Σ9 (221)[1-10] symmetric tilt grain boundary in fluorite CoSi2 / GGA-PBEsol (remark: not checked against measurements; may include another fault beside the boundary; a lower structure may exist) / ideal work of separation 2.88 J m-2
the Σ9 (221)[1-10] symmetric tilt grain boundary in fluorite NiSi2 / GGA-PBEsol (remark: not checked against measurements) / ideal work of separation 1.84 J m-2
D022 Al3Ti(112) / 7.3 Cl atoms per nm² / D022 Al3Ti(112) junction, stack given from the bottom upwards, close-packed rows parallel, two leads in alignment / RPBE (remark: the same calculation in r2SCAN missed its lab check; an idealized interface; a small or negative work is unsure) / work of separation for the easiest cleavage plane -0.10 J m-2
the Σ9 (110)/(-7-78)[1-10] asymmetric tilt grain boundary in bcc Ta / r²SCAN (remark: not checked against measurements; may depend on the cell's size) / ideal work of separation 4.14 J m-2
the Σ3 (441)/(225)[1-10] asymmetric tilt grain boundary in diamond-cubic Si / GGA-PBEsol (remark: not checked against measurements) / ideal work of separation 2.87 J m-2
Σ25 (430)[001] symmetric tilt grain boundary in CsCl-type RuAl / GGA-PBEsol (remark: not checked against measurements; may depend on the cell's size) / ideal work of separation 3.92 J m-2
Σ5 (210)[001] symmetric tilt grain boundary in rock-salt MgO / GGA-PBEsol (remark: not checked against measurements) / ideal work of separation 1.96 J m-2
(114)[1-10] STGB in C11b WSi2 / RPBE (remark: not checked against measurements) / ideal work of separation 3.00 J m-2
Σ3 [1-10] symmetric tilt GB with (111) boundary plane in fcc Au / r²SCAN (remark: not checked against measurements) / ideal work of separation 1.76 J m-2
Σ3 [1-10] asymmetric tilt grain boundary with boundary planes (77-8) and (-1-14) in bcc W / GGA-PBEsol (remark: not checked against measurements) / ideal work of separation 6.79 J m-2
Σ11 (441)/(-2-25)[1-10] asymmetric tilt grain boundary in bcc Mo / GGA-PBEsol (remark: not checked against measurements) / ideal work of separation 4.59 J m-2
the Σ9 (552)/(-1-12)[1-10] asymmetric tilt grain boundary in fcc Cu / RPBE (remark: not checked against measurements; may depend on the cell's size) / ideal work of separation 1.92 J m-2
the (22-41)[1-100] symmetric tilt grain boundary in hcp Ru / GGA-PBEsol (remark: not checked against measurements) / ideal work of separation 5.76 J m-2
Σ7 (41-50) twin boundary in WC-type MoP / r²SCAN (remark: not checked against measurements) / ideal work of separation 3.85 J m-2
(10-14)-twin boundary in WC-prototype TaN / r²SCAN (remark: not checked against measurements; a lower structure may exist) / ideal work of separation 4.52 J m-2
Ti-terminated C49 TiSi2(010) / 8 O atoms per nm² / Si2-terminated C49 TiSi2(010) junction, written bottom/top, parallel close-packed rows / RPBE (remark: the same calculation in r2SCAN missed its lab check; an idealized interface; the parted faces rebuild; a lower structure may exist) / work of separation for the easiest cleavage plane 0.87 J m-2
(411) twin boundary in rutile SnO2 / GGA-PBEsol (remark: not checked against measurements; a lower structure may exist; the cut leaves faces that lie above the crystal's plain ones) / ideal work of separation 1.62 J m-2
the (102)[010] symmetric tilt grain boundary in rutile TiO2 / r²SCAN (remark: not checked against measurements; may depend on the cell's size) / ideal work of separation 1.84 J m-2
symmetric Σ19 [1-10] tilt boundary on (116) planes in CsCl-type RhAl / RPBE (remark: not checked against measurements) / ideal work of separation 3.22 J m-2
bcc Mo(110) / 7.2 F atoms per nm² / hcp Ru(0001) junction, lower crystal first, 14:15 ratio of surface cells, max. strain 1.4%, 11° between close-packed directions of adjacent crystals / RPBE (remark: the same calculation in r2SCAN missed its lab check; an idealized interface; the parted faces rebuild) / work of separation for the easiest cleavage plane 1.80 J m-2
(101) twin boundary of monoclinic HfO2 / HSE06 (remark: not checked against measurements) / ideal work of separation 2.78 J m-2
Σ49 (9-14)[11-2] symmetric tilt grain boundary in bcc Nb / RPBE (remark: not checked against measurements; a lower structure may exist; may depend on the cell's size) / ideal work of separation 3.02 J m-2
the (3 3 10)[1-10] symmetric tilt grain boundary in C11b MoSi2 / r²SCAN (remark: not checked against measurements) / ideal work of separation 3.31 J m-2
the (120) twin boundary in MnP-type NiSi / GGA-PBEsol (remark: not checked against measurements) / ideal work of separation 3.33 J m-2